| Crystal | Symmetry | Theory | E_f [eV atom⁻¹] |
|---|---|---|---|
| Zr2Ta2Si3Ge | Pm | PET-MAD-S 1.6 (machine-learned potential) | -0.40 |
| PbSrZr2O6 | Cmmm | DFT-r2SCAN | -3.19 |